r2SCAN+rVV10 gives a surface Ru atom (bonded to 9 Ru, and to Cl and Si of the adsorbate; 1.2 Å below the adsorbate-free surface's top heavy atom) beside the adsorbed product of the step Si2Cl6 → SiCl3* + SiCl3* (SiCl3 = trichlorosilyl) on Ru(0001) surface with a 1/4 ML p(2×2) oxygen adlayer in hcp hollow sites (coverage 0.99 per nm²) (remark: the product may have lower forms) a shortest Ru–Ru bond length of 2.57 Å, a length of the longest ruthenium–ruthenium bond of 2.78 Å, a d(Ru–Cl_ads) of 2.67 Å and a d(Ru–Si_ads) of 2.95 Å.